Simulation summary

crystal & theory & work of separation per unit area [J m-2] & minimum interfacial distance [angstrom] & dipole potential step across the interface [eV] \\
\hline
film of lanthanum borate (101) [Pnma] on GeAsSe (001) [Pnna] & r2SCAN+rVV10 & 0.328 & 3.00 & -0.304 \\